Simulation summary

compound, theory, polycrystalline longitudinal elastic wave velocity vl [km/s], isotropic aggregate VS [km/s], Debye temperature derived from elastic moduli [K]
half-Heusler ScPdBi, PET-OMAD-S (machine-learned potential), 4.021, 2.126, 252.3